DFT results

HSE06-D3(BJ)//r2SCAN+rVV10 with a CCSD(T) cluster correction run on fully CH3-capped Si(111) (1:1 ratio of CH3 to top-layer Si), etch step (*Si)3Si(CH3) + HF(g) + HF(g) → (*Si)2SiF(CH3) + *SiH + HF(g) (HF breaking the Si-Si back bond, with a second HF as the proton's relay), 1.15 nm² cell (remark: not checked against measurements; a better way to the gas may need less) finished: energy required to desorb the volatile reaction product = 0.25 eV
HSE06-D3(BJ)//r2SCAN+rVV10 with a CCSD(T) cluster correction run on α-cristobalite SiO2(101) slab terminated with F at an areal density of 4.9 nm⁻², etch step (*O)SiF3 + COF2(g) → *OCOF + SiF4(g) (COF2 breaking the last Si-O back bond; once the site has reacted with 2 HF), 1.63 nm² cell (remark: not checked against measurements; a better way to the gas may need less) finished: energy required to desorb the volatile reaction product = 0.26 eV
RPBE//r2SCAN+rVV10 run on Si(111)-2×2 adatom surface, otherwise clean, reaction H* + H* → H2(g) (recombinative desorption) at an adatom and the nearest rest atom (Ge-H and Ge-H), 1.54 nm² cell (remark: not checked against measurements; includes a rearrangement after desorption) finished: E_des (product) = -0.54 eV
RPBE//r2SCAN+rVV10 run on F-covered monoclinic HfO2(-111), 18.3 F atoms/nm², ligand transfer F* + SiHCl(CH3)2 → Cl* + SiHF(CH3)2, which hands Cl to a top Hf atom (originally bonded to 5 F and 3 O), 1.31 nm² cell (remark: not checked against measurements; includes a rearrangement after desorption; the ligand ends on another atom; the starting site has a lower form; the surface is metastable, as it has a lower form) finished: reaction energy of the product desorption step = -1.69 eV
r2SCAN+rVV10 run on Mo(110), with half a layer of O in threefold hollows (2×1), etch step *Mo + *OH + HF(g) → *Mo-F + H2O(g) (HF turning OH into H2O; once the site has reacted with 1 HF), 1.12 nm² cell (remark: not checked against measurements; a better way to the gas may need less) finished: reaction energy of the product desorption step = 0.85 eV
rev-vdW-DF2//r2SCAN+rVV10 run on β-Si3N4(0001) with 6.0 OH and 6.0 NH per nm², etch step (*N)2(*NH)SiF + HF(g) + HF(g) → (*N)(*NH)SiF2 + *NH + HF(g) (HF breaking the Si-N back bond (to *N), with a second HF as the proton's relay), 1.50 nm² cell (remark: not checked against measurements; a better way to the gas may need less; the surface is metastable, as it has a lower form) finished: energy required to desorb the volatile reaction product = 0.24 eV
RPBE//r2SCAN+rVV10 run on Ru(0001) with 4.0 Cl per nm² on its terrace, etch step *RuCl2 + *Cl → RuCl3(g) (the Ru is an adatom, and takes Cl from the terrace), 1.01 nm² cell (remark: not checked against measurements; a structure isn't fully relaxed; other bonds change too; the open-shell product is less sure) finished: desorption energy of the gaseous product from its lowest adsorbed form found = 2.75 eV